Within r2SCAN with the coupling to phonons, monoclinic Sc2Zr2N3 (C2/m, No. 12) is found to have a Sommerfeld constant from r2SCAN with any spin-orbit coupling correction included of 6.45 mJ/(mol K²).
orthorhombic ZrGe (Cmcm, No. 63) (spin-orbit: if heavy) was studied in r2SCAN with the coupling to phonons, where its Sommerfeld constant from r2SCAN with any spin-orbit coupling correction included equals 1.66 mJ/(mol K²).
Within r2SCAN with the coupling to phonons, Sc3CuGa2 (P-3m1) is found to have a Sommerfeld constant from r2SCAN with any spin-orbit coupling correction included of 9.95 mJ/(mol K²).
Within r2SCAN with the coupling to phonons, ZrNb5C4 (C2/m) is found to have a Sommerfeld constant from r2SCAN with any spin-orbit coupling correction included of 13.53 mJ/(mol K²).
Within r2SCAN with the coupling to phonons, tetragonal Y4ZrN5 (I4/m, No. 87) is found to have a Sommerfeld constant from r2SCAN with any spin-orbit coupling correction included of 4.57 mJ/(mol K²).
tetragonal Sm2MgCu2 (P4/mbm, No. 127) was studied in r2SCAN with the coupling to phonons, where its Sommerfeld constant from r2SCAN with any spin-orbit coupling correction included equals 15.70 mJ/(mol K²).
Within r2SCAN with the coupling to phonons, monoclinic La4B2N5 (C2/m, No. 12) is found to have a Sommerfeld constant from r2SCAN with any spin-orbit coupling correction included of 3.51 mJ/(mol K²).
rhombohedral Sc2RuZn3 (R-3m, No. 166) was studied in r2SCAN with the coupling to phonons, where its Sommerfeld constant from r2SCAN with any spin-orbit coupling correction included equals 11.09 mJ/(mol K²).